Simulation summary

* farringtonite-type cobalt phosphate (space group P2$_{1}$/c), neutral Co monovacancy, 4e site (0.02, 0.14, 0.61), under Co-rich conditions: r2SCAN+U change in net magnetisation 1 Bohr magnetons